1. Cu₄Al₄TeSe₃S₄ [P1, no. 1]: PET-MAD-S 1.6+D3(BJ) (machine-learned potential) Voigt–Reuss–Hill shear modulus 30.62 GPa, isotropic Young's modulus in the Voigt–Reuss–Hill (VRH) scheme 80.84 GPa, ω_max(Γ) of the simulation cell 431.6 cm⁻¹, mixing enthalpy with respect to P4̄ CuAlSeS and P4̄ CuAlTeS 4.331 meV per atom, polycrystalline Poisson's ratio ν (Hill average) 0.320, longitudinal sound speed in the polycrystalline material 5.130 km s⁻¹
2. BeCd3TeSe3 [R3m]: HSE06 hybrid DFT Voigt–Reuss–Hill shear modulus 21.05 GPa, isotropic Young's modulus in the Voigt–Reuss–Hill (VRH) scheme 55.75 GPa, mixing enthalpy with respect to P4̄3m BeCd₃Se₄ and P4̄3m BeCd₃Te₄ 13.68 meV per atom, polycrystalline Poisson's ratio ν (Hill average) 0.324, longitudinal sound speed in the polycrystalline material 3.843 km s⁻¹, polycrystalline transverse sound velocity 1.961 km s⁻¹
3. Pt₂AuSn₄ [R3̄m, no. 166]: PET-OMat-S (machine-learned potential) Voigt–Reuss–Hill shear modulus 23.81 GPa, isotropic Young's modulus in the Voigt–Reuss–Hill (VRH) scheme 65.68 GPa, elastic stiffness constant C11 116.1 GPa, elastic stiffness constant C12 75.51 GPa, elastic stiffness constant C13 68.15 GPa, elastic stiffness constant C33 167.1 GPa
4. RuSbS [P2₁, no. 4]: PET-OMAD-S (machine-learned potential) Voigt–Reuss–Hill shear modulus 79.61 GPa, isotropic Young's modulus in the Voigt–Reuss–Hill (VRH) scheme 199.7 GPa, ω_max(Γ) of the simulation cell 402.9 cm⁻¹, polycrystalline Poisson's ratio ν (Hill average) 0.254, longitudinal sound speed in the polycrystalline material 5.563 km s⁻¹, polycrystalline transverse sound velocity 3.192 km s⁻¹